Ca4CuAl3 (Pmm2) was studied in r²SCAN, where its permittivity at 633 nm (ε1) equals -6.9 and its permittivity at 633 nm (ε2) equals 11. Within r²SCAN, LaScNi2 (R-3m) is found to have a permittivity at 633 nm (ε1) of -8.5 and a permittivity at 633 nm (ε2) of 25.